Within r2SCAN meta-GGA, Ag3InGa2 (space group Pmmn) is found to have a Ga 4s orbital occupancy per atom of 1.3, a band center ε_4s − EF of occupied Ga states of -6.03 eV, a Ga 4p orbital occupancy per atom of 2.2 and a band center ε_4p − EF of occupied Ga states of -3.76 eV.